{"formula": "Mo3Re2S10", "sg": "Cm, monoclinic", "case": "neutral Mo vacancy (V_Mo) (site 2 of 3), 30-atom supercell", "xc": "r2SCAN+SOC", "remark": "doubtful: the average over energy may be far from the value at the Fermi level itself, and can even change the other way", "density of states within about 0.4 eV of the Fermi energy [states/eV per atom]": 0.178}
{"formula": "Hf2ZrVSe8", "sg": "P2/m, monoclinic", "xc": "BEEF-vdW", "density of states within about 0.4 eV of the Fermi energy [states/eV per atom]": 0.355, "spin polarization near the Fermi level [%]": 65.30, "largest single-site spin moment (m_max) [μB]": 1.420}
{"formula": "6R-TaS2", "sg": "R3m", "case": "As substituting for Ta (site 2 of 2), 1 in 8", "xc": "rev-vdW-DF2", "density of states within about 0.4 eV of the Fermi energy [states/eV per atom]": 0.371}
{"formula": "Y2Pt4InGa3", "sg": "P-4m2", "case": "neutral Y-on-Ga antisite (8-fold site), 30-atom cell", "xc": "DFT (PBEsol)", "density of states within about 0.4 eV of the Fermi energy [states/eV per atom]": 0.493}
{"formula": "Hf6VCN6", "sg": "I4/mmm, tetragonal", "case": "W-on-Hf substitution (W_Hf) (site 3 of 3), dopant: W, 8.33%", "xc": "DFT (r2SCAN)", "density of states within about 0.4 eV of the Fermi energy [states/eV per atom]": 0.385}
{"formula": "La2Rh4AlGe3", "sg": "P-4m2, tetragonal", "case": "neutral Rh vacancy (V_Rh) (site 3 of 3), 30-atom supercell", "xc": "DFT (PBEsol)", "density of states within about 0.4 eV of the Fermi energy [states/eV per atom]": 0.610}
{"formula": "Zr2Al2Si2C5", "sg": "R-3m, rhombohedral", "xc": "AM05", "density of states within about 0.4 eV of the Fermi energy [states/eV per atom]": 0.134}
{"formula": "Hf6GeAs2", "sg": "P31m", "xc": "DFT (LDA)", "density of states within about 0.4 eV of the Fermi energy [states/eV per atom]": 0.466}
{"formula": "HfCo2B2", "sg": "I4/mmm, tetragonal", "case": "Rh-on-Co substitution (Rh_Co), dopant: Rh, 25%", "xc": "DFT (r2SCAN)", "density of states within about 0.4 eV of the Fermi energy [states/eV per atom]": 0.376}
{"formula": "MgAu2Al", "sg": "I4/mmm", "xc": "DFT (r2SCAN)", "density of states within about 0.4 eV of the Fermi energy [states/eV per atom]": 0.251}
{"formula": "Ti2AlSn", "sg": "P4/mmm", "case": "neutral Al interstitial, 32-atom cell", "xc": "r2SCAN-L", "density of states within about 0.4 eV of the Fermi energy [states/eV per atom]": 0.731}
{"formula": "Ta3W3Mo", "sg": "Cm, monoclinic", "case": "Nb-on-W substitution (Nb_W) (site 1 of 3), substituted fraction x = 1/12", "xc": "DFT (PBEsol)", "density of states within about 0.4 eV of the Fermi energy [states/eV per atom]": 0.668}
{"formula": "Sc6O5", "sg": "C2/m", "xc": "OFR2", "density of states within about 0.4 eV of the Fermi energy [states/eV per atom]": 0.492}
{"formula": "Hf3Zr3CoSb2", "sg": "P-62m, hexagonal", "xc": "DFT (r2SCAN)", "density of states within about 0.4 eV of the Fermi energy [states/eV per atom]": 0.744}
{"formula": "WCrB2", "sg": "I41md, tetragonal", "xc": "DFT (r2SCAN)", "density of states within about 0.4 eV of the Fermi energy [states/eV per atom]": 0.457}
{"formula": "Ba2Mg3Al", "sg": "R-3m, rhombohedral", "case": "neutral Mg vacancy (V_Mg), 24-atom supercell", "xc": "hybrid DFT (HSE06)", "density of states within about 0.4 eV of the Fermi energy [states/eV per atom]": 0.656}